Calculated properties

With r²SCAN, we obtain for Ru2ZrSb (I4/mmm) an E_f of -0.49 eV atom⁻¹.
With r²SCAN+rVV10, we obtain for CuSbI (R-3m) a modulus of elasticity in shear of 12 GPa and a Young's modulus (Y) of 32 GPa.
Calculations on tetragonal LaC2 (I4/mmm) (gap: HSE06) with r²SCAN, with independent particles yield a thickness for OD 3 at 193 nm of 108 nm, a refractive index n of the film at 193 nm of 2.28 and a film extinction coefficient at 193 nm of 0.96.
With r²SCAN's bands fitted to HSE06's (with spin-orbit coupling), we obtain for PbBiTe4 (P-3m1) (temperature: 600, bands: hse06, carriers: holes, doping: 19) an Eg of the adopted band structure in HSE06 with spin-orbit interaction of 0.19 eV.